ScTiSbO6 [P42nm] by r2SCAN+rVV10 => net spin moment 0.0 Bohr magnetons per atom
τ4-FeAl3Si2 (110) [Pbcn], spin-restricted by r2SCAN => surface formation energy 1.3 J m-2
Sr2AlSbO6 [Fm-3m] by r2SCAN+rVV10 => calculated band gap 3.2 eV
Mn2Co3Al intermetallic [P63/mmc] by r2SCAN => incompressibility 144 GPa
Zr2Ta6O19 [P-3c1] by the learned potential PET-MAD, at its own relaxed structure and not DFT's => volume after relaxation with a machine learning potential 12.20 Å^3/atom, MLFF-predicted E_form after MLFF relaxation -3.222 eV atom⁻¹, energy relative to competing phases from a machine-learning potential at its own optimized geometries 17 meV atom⁻¹
Cu4Cd4MnFe3Sn4O20 [Pmm2] by r2SCAN+U => incompressibility 155 GPa
LaVAl2 intermetallic [R-3m] by r2SCAN => largest atomic magnetic moment 2.53 μB, spontaneous magnetization 0.00 T, spin polarization ratio at the Fermi energy (absolute value) 0.00 %, energy by which FM order is favored over the best competing order -282 meV per magnetic atom
TiFe4Si3 [P4/mmm] by r2SCAN => calculated density 6.90 g/cm3, energy relative to competing phases -5 meV atom⁻¹, cohesive energy (E_coh) 5.08 eV atom⁻¹
lithium nickel copper nitride (Li6Ni2CuN3) [P-3m1] by r2SCAN => largest atomic magnetic moment 0.62 μB, spontaneous magnetization 0.00 T, spin polarization ratio at the Fermi energy (absolute value) 0.00 %, energy by which FM order is favored over the best competing order -24 meV per magnetic atom
iron telluride (FeTe4) [P21/c] by r2SCAN+rVV10 => atomic volume 26 Å^3/atom
SbTe3 [C2] by r2SCAN+rVV10 => atomic volume 32 Å^3/atom
Hf3PtC2 [C2/m], (010) surface by r2SCAN => surface formation energy 1.9 J m-2
RbLiCoMnSe3 [C2/m] by r2SCAN => largest atomic magnetic moment 4.08 μB, spontaneous magnetization 0.00 T, energy by which FM order is favored over the best competing order -290.2 meV per magnetic atom
zinc niobium telluride (Zn2Nb2Te5) [Cm] by r2SCAN+rVV10 => largest atomic magnetic moment 0.58 μB, spontaneous magnetization 0.05 T, energy by which FM order is favored over the best competing order 2 meV per magnetic atom
rock-salt HfC, compare: elements by LDA => LDA equilibrium volume 11.95 Å^3/atom, formation energy in the local density approximation -1.018 eV atom⁻¹ [experiment: formation enthalpy = -52.3 kcal/mol (298 K)]
tungsten germanide (WGe2) [Pnma] by r2SCAN => atomic volume 16 Å^3/atom
strontium gallium oxide (Sr3GaO2) [Cmcm] by r2SCAN => net spin moment 0.0 Bohr magnetons per atom
FePtBe2 intermetallic [I4/mmm], double counting: fixed, bands: pbesol, kelvin: 600 by PBEsol+DMFT at 600 K with a fixed double counting => minimum of the magnetic-ion character at the VBM and at the CBM (DMFT, 0 if gapless or if the gap is set by a wide band) 0.00 %
MgNiZrO4 [P4122] by r2SCAN+U => energy relative to competing phases 148 meV atom⁻¹
neodymium iron silicide (NdFeSi) [P4/nmm] by PBEsol+DMFT at 600 K with a fixed double counting (remark: 4f levels left out) => minimum of the magnetic-ion character at the VBM and at the CBM (DMFT, 0 if gapless or if the gap is set by a wide band) 0.00 %
thallium osmium tantalum oxide (Tl4Os3TaO12) [C2] by r2SCAN+rVV10 => calculated density 10.32 g/cm3, energy relative to competing phases 19 meV atom⁻¹, cohesive energy (E_coh) 5.32 eV atom⁻¹
orthorhombic CaNbO3 by PBEsol => atomic volume 12 Å^3/atom
manganese vanadium oxide (Mn2VO4) [Cm] by r2SCAN+U => net spin moment 0.0 Bohr magnetons per atom
lanthanum zinc oxide (LaZnO2) [C2/m] by r2SCAN => calculated density 5.75 g/cm3, energy relative to competing phases 65 meV atom⁻¹, cohesive energy (E_coh) 5.42 eV atom⁻¹